We ran r2SCAN on ScOs2BC2 (P63/mmc) and found that its volume is 10.7 Å³ per atom.
When CuY3O5 (P21/m) is calculated with r2SCAN, the volume is 15.2 Å³ per atom.
When TaPmBr8 (P-1) is calculated with r2SCAN+rVV10, the volume is 32.3 Å³ per atom.
When Ni2O5S (I41/amd) is calculated with r2SCAN+U, the volume is 10.9 Å³ per atom.
When SnFeNiMgSe4 (Cmcm) is calculated with r2SCAN+rVV10, the volume is 21.6 Å³ per atom.
When ScLi3P2 (Ia-3) (no spin) is calculated with r2SCAN, the volume is 18.2 Å³ per atom.
When Ga2InGe3 (P3m1) is calculated with r2SCAN, the volume is 22.6 Å³ per atom.
When NiAuSn2Bi4 (R-3m) is calculated with r2SCAN+rVV10, the volume is 26.3 Å³ per atom.